Computed values

With r2SCAN, we obtain for Bi2 Ga1 In8 in C2/m, monoclinic a PDOS(E_F) of indium 5s orbitals per eV per atom of In of 0.11, a PDOS(E_F) of indium 5p orbitals per eV per atom of In of 0.29, a PDOS(E_F) of gallium 4s orbitals per eV per atom of Ga of 0.11, a PDOS(E_F) of gallium 4p orbitals per eV per atom of Ga of 0.25, a PDOS(E_F) of bismuth 6s orbitals per eV per atom of Bi of 0.048 and a PDOS(E_F) of bismuth 6p orbitals per eV per atom of Bi of 0.54.
With r2SCAN, we obtain for Co1 Ga3 Ge2 Hf3 in P-62m, hexagonal a Hf 5d electron count per atom (filled states) of 3.2, a Hf 5d-band center vs. E_F (occupied states) of -2.97 eV, a Co 3d electron count per atom (filled states) of 7.9, a Co 3d-band center vs. E_F (occupied states) of -2.41 eV, a Ga 4s electron count per atom (filled states) of 1.0 and a Ga 4s-band center vs. E_F (occupied states) of -7.69 eV.